According to RPBE on rescaled rev-vdW-DF2 geometries, Co substituting for one Ru atom at a depth of 2.3 Å in Ru(10-11) (remark: the same calculation in rev-vdW-DF2 missed its lab check on pure metals; its moment differs between functionals, so its structure may too; a lower magnetic state may have been missed) has a substitution energy relative to bulk Ru and ferromagnetic bulk Co of 0.44 eV.
According to PBEsol on r2SCAN geometries, Ta-site Pd in amorphous Ta₄₀W₃₅Si₂₅ (arithmetic mean over sites) (remark: not checked against measurements; a learned potential made the glass; only 2 sites gave a value) has a substitutional defect formation energy (bulk Pd and bulk Ta reservoirs) of 0.12 eV.
At the r2SCAN+rVV10 on rescaled rev-vdW-DF2 geometries level, the Ni_Si defect 5.1 Å beneath the Si/Ti-terminated (0001) surface of Ti₅Si₃ (remark: the same calculation in rev-vdW-DF2 missed its lab check on pure metals; the slab may have a lower magnetic state) shows a substitution energy relative to bulk Si and ferromagnetic bulk Ni of 1.76 eV.
At the BEEF-vdW on rescaled rev-vdW-DF2 geometries level, Nb substituting for one Al atom at a depth of 2.4 Å in Al(111) (remark: the same calculation in rev-vdW-DF2 missed its lab check on pure metals) shows a formation energy of substitutional Nb on the Al site (referenced to the elemental solids) of -0.82 eV and a solute segregation energy (zero at the corresponding site 4.7 Å deep, negative where this site is more stable) of 0.37 eV.
At the r2SCAN meta-GGA level, Zr-site Ge in amorphous Zr₄₁Si₁₁N₄₈ (arithmetic mean over sites) (remark: not checked against measurements; a learned potential made the glass) shows a substitutional defect formation energy (bulk Ge and bulk Zr reservoirs) of 4.31 eV.
According to r2SCAN+rVV10 on rescaled rev-vdW-DF2 geometries, Ni in place of one Ti atom 4.2 Å below the Si-terminated C49-TiSi2(021) surface (axes a < c < b) (remark: the same calculation in rev-vdW-DF2 missed its lab check on pure metals; the real surface would probably be partly covered by its own adatoms) has a substitution energy relative to bulk Ti and ferromagnetic bulk Ni of 2.81 eV and a solute segregation energy (zero at the corresponding site 4.5 Å deep, negative where this site is more stable) of 0.10 eV.
At the r2SCAN+rVV10 on rescaled rev-vdW-DF2 geometries level, substitutional Ni replacing one N atom in the outermost plane of the N-terminated ε-TaN(10-11) surface (remark: the same calculation in rev-vdW-DF2 missed its lab check on pure metals) shows a substitution energy (Ni taken from ferromagnetic solid Ni, N returned to gaseous NH3 minus 3/2 H2) of 2.52 eV and a solute segregation energy (zero at the corresponding site 4.8 Å deep, negative where this site is more stable) of -3.41 eV.
At the RPBE on rescaled rev-vdW-DF2 geometries level, the Rh_Si defect 0.7 Å beneath the Si/Ti-terminated (210) surface of TiSi (in the b < c < a setting) (remark: the same calculation in rev-vdW-DF2 missed its lab check on pure metals) shows a formation energy of substitutional Rh on the Si site (referenced to the elemental solids) of 0.64 eV and a solute segregation energy (zero at the corresponding site 5.0 Å deep, negative where this site is more stable) of -0.21 eV.